{"compound": "GaAl2P3", "space_group": "P3m1, trigonal", "system": "uniaxial [0001] strain of +2%", "method": "HSE06@PBE", "calculated energy gap [eV]": 2.2}
{"compound": "niobium germanium carbide MAX phase", "space_group": "P63/mmc, hexagonal", "method": "r²SCAN", "average volume per atom [Å³ per atom]": 14}
{"compound": "ZrTaTi2Ge2", "space_group": "P4mm", "method": "r²SCAN", "remark": "without LO-TO splitting", "highest phonon wavenumber at q = 0 (without LO–TO splitting) [cm^-1]": 360}
{"compound": "Ba2AgO2F", "space_group": "R-3m", "method": "PET-OMAD-S (machine-learned potential)", "remark": "without LO-TO splitting", "highest phonon wavenumber at q = 0 (without LO–TO splitting) [cm^-1]": 542}